DFT results

## AgMn2InTe4 (I-42m), biaxial ε∥ = -0.75%, (001) plane
HSE06 results
lattice strain Δd/d0 of the (001) planes: 0.981 %

## LiCu2BiS4 (I-42m), +1.5% biaxial strain in the (001) plane
r2SCAN results
lattice strain Δd/d0 of the (001) planes: -1.922 %

## MgCdPt2In2 (P-4m2), biaxial ε∥ = +2%, (001) plane
r2SCAN results
lattice strain Δd/d0 of the (001) planes: -2.130 %

## In3GaN4 (I-42m), biaxial ε∥ = +3%, (001) plane
r2SCAN results
lattice strain Δd/d0 of the (001) planes: -4.090 %